AgMn3Ca2Ge4 [C222] was studied in DFT-HSE06, where its E_form equals -0.4 eV atom⁻¹.